Crystal & Space group & Case & experiment & Method & Remark & Result \\
\hline
LaGaAl3 & No. 107 & - & - & BEEF-vdW & - & DOS within ~0.2 eV of EF 0.522 states/eV per atom \\
GaAlO2 & No. 166 & Pb substitutional on Al, 25% Pb-doped & - & GGA-PBEsol & - & DOS within ~0.4 eV of EF 0.136 states/eV per atom \\
Nb3CoC4 & No. 221 & - & - & PBEsol+DMFT & - & largest screened d-shell local moment in the paramagnetic phase 0.419 μ_B; largest unscreened (instantaneous) d-shell local moment 1.634 μ_B; mass enhancement factor 1.324 \\
Ca2SnO4 & No. 74 & Bi substitutional on Sn, site fraction 1/4 & - & GGA-PBEsol & - & theoretical ε(lowest unoccupied) − ε(highest occupied) 0.000 eV \\
Mg2Nb2O7 & No. 2 & neutral Mg-on-Nb antisite (6-fold site), 44-atom simulation cell, with respect to the elemental phases & - & GGA-PBEsol & - & ΔEf 8.14 eV \\
LaCuO3 & R-3c & Na substituting for Cu, 1 in 8 & - & r²SCAN & - & a-axis length 5.519 Å; lattice parameter c 13.21 Å; average nearest-neighbor distance at the 6-coordinate dopant site 2.118 Å; change in average atomic volume 1.466 % \\
Hf4ZnN2 & No. 11 & neutral N interstitial, supercell of 28 atoms & - & r²SCAN & - & DOS within ~0.4 eV of EF 0.267 states/eV per atom \\
CrAlSe3 & Cmc21 & - & - & PBEsol+DMFT & - & largest screened d-shell local moment in the paramagnetic phase 3.261 μ_B; largest unscreened (instantaneous) d-shell local moment 3.456 μ_B \\
Ti6PdSb & Pm-3 & - & - & HSE & - & DOS within ~0.4 eV of EF 0.690 states/eV per atom; G_Hill 69.73 GPa; aggregate Young's modulus Y (VRH) 179.2 GPa; stiffness matrix element C11 244.2 GPa; stiffness matrix element C12 86.13 GPa; stiffness matrix element C44 64.14 GPa \\
Hf2Nb3C2N3 & C2/m & (100) surface, 18.4 Å film & - & r²SCAN+SOC & doubtful: it includes the strain energy of another functional's geometry & E_surf 3.68 J/m² \\
Tl2LiAgI2Cl2 & No. 25 & - & - & vdW-DF-C09 & - & hole effective mass (harmonic mean over directions) 0.518 mₑ \\
Hf2AsP (11-20) & No. 160 & d_slab = 9.1 Å & - & r²SCAN+SOC & - & theoretical energy gap 0.00 eV \\
Ag2CO3 & No. 11 & Au substitutional on Ag, site fraction 1/12 & undoped Ag2CO3 (monoclinic, P21/m): band gap 2.5 eV & DD-r²SCANH & - & theoretical maximum bandgap in the neighbourhood of the Fermi energy 2.728 eV; theoretical ε(lowest unoccupied) − ε(highest occupied) 2.728 eV \\
RuCo5Cu2 & No. 187 & Au substitutional on Cu, 25% Au-doped & - & HSE & doubtful: the cells may be in different spin or electronic states, so their differences needn't come from the stated change & DOS within ~0.4 eV of EF 0.317 states/eV per atom; spin polarization ratio near the Fermi energy -19.27 %; total spin moment per cell 22.75 μ_B; maximum local spin moment 2.237 μ_B \\
Fe2NiP & No. 1 & Mo substitutional on Fe (next to 7 Fe, 3 Ni and 4 P), site fraction 1/16 & - & HSE & doubtful: it includes the strain energy of another functional's geometry & energy of substitution -0.43 eV \\
LaAuZn2In & I-4m2 & (100) surface, 8.7 Å film & - & r²SCAN+D4+SOC & - & theoretical energy gap 0.00 eV \\